N2O* dissociation to NO* + N* on CO/Mo(110) with 10.7 CO species/nm², lateral cell area: 1.12 nm²; harmonic transition-state theory on rev-vdW-DF2 (remark: this method missed its lab check on clean surfaces' barriers; the barrier may be too high, as the path starts above the reactants' lowest state; any barrier to entering the layer is left out); log10(s_r) at 300 °C, with s_r the reactive sticking coefficient without blocking by the layer: 0.0
monoclinic HfO2 (P21/c), Ir at the Hf position (IrHf), charge +2, spin 3/2, about C1 symmetry, nucleus: O with 1 Ir at 1.93 Å and 2 Hf at 2.13 Å, 1.93 Å from the atom with the most spin; PBEsol on HSE06 geometries (remark: the ground state is unsure); a_iso(¹⁷O): -3.11 MHz; ¹⁷O anisotropic HFCC A_aniso (A∥ = A_iso + 2A_aniso): -6.04 MHz; ¹⁷O quadrupole coupling constant: -4.77 MHz; atomic spin population (Voronoi partitioning): 0.145 electrons
the reaction Mo(CH3C(CH2)(CH3)N)((CH3)3CN)* → Mo((CH3)3CN)* + CH3C(CH2)(CH3)N* on Si-terminated Mo5Si3(110); harmonic transition-state theory on RPBE//rev-vdW-DF2; log10(k_f/s⁻¹) at 200 °C: 0.4; log10(k_f/s⁻¹) at 300 °C: 2.6; log10(k_f/s⁻¹) at 400 °C: 4.2; log10 of the reverse reaction rate per site in s⁻¹ at unit coverages and 300 °C: 6.6
CO adsorbed on hydroxylated α-Al2O3(0001), with 5.1 terminal OH and 5.1 bridging OH per nm², associative (non-dissociative) adsorption at 0.73 nm⁻²; r2SCAN+rVV10; q_ads (Bader, net): 0.00 e; adsorption-induced change in vacuum level, ΔE_vac: -0.08 eV